Calculated properties

When negative charge carriers (e⁻) in HgP2 (R3m) is calculated with HSE06 + SOC, the absolute Seebeck coefficient S(T = 300 K) at doping level N = 1e+18 cm⁻³ is -386 μV/K, the absolute Seebeck coefficient S(T = 300 K) at doping level N = 1e+19 cm⁻³ is -209 μV/K, the absolute Seebeck coefficient S(T = 300 K) at doping level N = 1e+20 cm⁻³ is -112 μV/K and the absolute Seebeck coefficient S(T = 300 K) at doping level N = 1e+21 cm⁻³ is -31 μV/K.
When Lu2GeO5 (C2/c) is calculated with DFT (r2SCAN), the O a-axis RMS displacement at 298 K is 0.093 Å, the r.m.s. amplitude of vibration of oxygen parallel to the b axis at 298 K is 0.092 Å and the u_rms of O along c at 298 K is 0.098 Å.
When ordered Ge0.125Si0.875O2 (P3121) is calculated with DFT (r2SCAN), the refractive index n⊥ for polarisation normal to c is 1.560 and the refractive index for polarisation parallel to the c-axis is 1.569.
We ran DFT (r2SCAN) on Ca5P8 (C2/m) (at 600 K) and found that its cutoff frequency for 50% of the phonon heat transport is 72 1/cm and its cutoff frequency for 90% of the phonon heat transport is 182 1/cm.